Task: estimate the r²SCAN result for Ta₄GaGe (No. 124).
Answer: EFG V_zz (Ta) 12.5 ×10²¹ V/m², EFG asymmetry parameter η at the Ta site 0.10, magnitude of C_Q(Ta) 958 MHz, highest nuclear quadrupole resonance frequency of tantalum 205 MHz, EFG V_zz (Ga) 7.32 ×10²¹ V/m² and EFG asymmetry parameter η at the Ga site 0.00

Task: estimate the r2SCAN+rVV10 result for MnNb3Se8 (P-6m2).
Answer: closest Mn–Se contact distance 2.48 Å and closest Nb–Se contact distance 2.61 Å

Q: What does r²SCAN give for SrAg2GaGe (Imm2)?
A: The Ag 4d orbital occupancy per atom is 9.8, the occupied Ag 4d band centre relative to E_F is -5.15 eV, the Ga 4s orbital occupancy per atom is 1.4, the occupied Ga 4s band centre relative to E_F is -6.14 eV, the Ga 4p orbital occupancy per atom is 2.5 and the occupied Ga 4p band centre relative to E_F is -2.93 eV.

Q: What does r2SCAN+U+rVV10 give for KNa₂CrBr₆ (No. 146)?
A: The electron effective mass m_n* (density of states) is 10 mₑ, the CB effective density of states at 300 K is 8.1e+20 per cm³, the CB1–CB2 separation within the CBM spin channel is 0.01 eV, the ΔE from CBM to opposite-spin CBM is 1.55 eV, the effective mass (holes) is 11 mₑ and the density-of-states mass m_d* for holes is 13 mₑ.

Q: What does r2SCAN+U+rVV10 give for AgMnBr₃ (No. 12)?
A: The net spin moment is 0.00 μ_B/atom.

Q: What does r²SCAN give for CuZnSnO₄ (No. 74)?
A: The magnitude of m_s(Cu) with SOC is 0.67 μ_B.

Q: What does r2SCAN shifted to the HSE06 gap give for sodium dihydrogen phosphide (No. 15)?
A: The RI (long-wavelength limit) is 1.96, the optical dielectric constant is 3.85, the n(589 nm) is 2.06, the static electronic birefringence is 0.107, the birefringence at 589 nm is 0.168 and the Abbe number V_d is 12.

Task: estimate the r2SCAN+U result for Na2NpGeO6 (P42/m).
Answer: formation enthalpy -2.45 eV per atom

Task: estimate the HSE result for CaPtNpO₆ (No. 163).
Answer: calculated E_gap 2.99 eV

Q: What does r²SCAN give for BaIr₂Si₂ (No. 14)?
A: The elastic constant C46 is -2.5 GPa.

Task: estimate the r²SCAN result for MgP₂ (No. 33).
Answer: effective electron mass in the c direction 0.45 mₑ, effective mass of electrons along the crystallographic b axis 0.74 mₑ and effective mass of electrons along the crystallographic a axis 0.85 mₑ

Task: estimate the r2SCAN+rVV10 result for LaAuSnS (No. 166).
Answer: occupied Sn 5s band centre relative to E_F -7.06 eV, Sn 5p orbital occupancy per atom 2.7, occupied Sn 5p band centre relative to E_F -2.83 eV, S 3p orbital occupancy per atom 4.5 and occupied S 3p band centre relative to E_F -3.13 eV

Task: estimate the r2SCAN+rVV10 result for Cs2KPuI6 (Fm-3m).
Answer: calculated E_gap 1.08 eV

Task: estimate the r²SCAN result for V₆IrGa (No. 200).
Answer: CIELAB lightness L* 84, CIELAB red-green coordinate a* -2, CIELAB b* 2 and chroma C* 3

Task: estimate the r²SCAN result for AcTiAsO₂ (No. 63).
Answer: interband ε_2 at 3 eV 14 and interband ε_2 at 5 eV 4.8

Q: What does r2SCAN+rVV10 give for Sr₂Rh₃Bi₄ (No. 69)?
A: The electronic density of states at the Fermi level N(E_F) is 0.40 per eV per atom.

Q: What does r²SCAN give for MgHf₈ (No. 139)?
A: The reflectance at 450 nm is 52 %, the reflectance at 550 nm is 54 %, the reflectance at 633 nm is 59 % and the reflectance at 650 nm is 59 %.

Q: What does r2SCAN+rVV10 give for Cs₃Al₂Bi₃ (No. 11)?
A: The formation enthalpy is -0.44 eV per atom.

Q: What does r²SCAN give for Y₃Cu₄Ag₂ (No. 12)?
A: The volume-normalized absorption cross section of a small nanosphere in water (400–700 nm) is 31 μm²/μm³ and the volume-normalized absorption cross section of a small nanosphere in water (700–1350 nm) is 3.4 μm²/μm³.

Task: estimate the r2SCAN+rVV10 shifted to the HSE06 gap result for C10H6CdN10O6 (C2/c).
Answer: refractive index n_b at 589 nm 1.71, principal refractive index at 589 nm (27° from a) 1.75 and refractive index n for 589 nm light polarised at 45° to the c axis 2.15

Q: What does r²SCAN give for Sc₄Pd₅Pt (No. 12)?
A: The free-carrier plasma frequency is 3.80 eV, the rms Fermi velocity ⟨v_F²⟩^(1/2) is 4.35 ×10⁵ m/s, the resistivity–mean free path product (ρλ) is 16.1 ×10⁻¹⁶ Ω m², the minimum plasma frequency is 3.29 eV, the largest principal plasma frequency is 4.08 eV and the product of bulk resistivity and mean free path (ρ_0λ) along the optimal axis is 14.3 ×10⁻¹⁶ Ω m².

Q: What does r²SCAN give for Bi2Nb3S6 (P63/mcm)?
A: The occupied S 3p band centre relative to E_F is -3.59 eV.

Task: estimate the r2SCAN+rVV10 result for Sn₃(P₂O₇)₂ (No. 2).
Answer: O 2p orbital occupancy per atom 5.0 and O 2p-band center vs. VBM (occupied states) -4.03 eV

Q: What does r²SCAN give for Mg2ScTi3S8 (R-3m)?
A: The free-carrier plasma frequency is 0.30 eV, the rms Fermi velocity ⟨v_F²⟩^(1/2) is 0.80 ×10⁵ m/s, the resistivity–mean free path product (ρλ) is 490 ×10⁻¹⁶ Ω m², the minimum plasma frequency is 0.24 eV, the largest principal plasma frequency is 0.32 eV and the product of bulk resistivity and mean free path (ρ_0λ) along the optimal axis is 412 ×10⁻¹⁶ Ω m².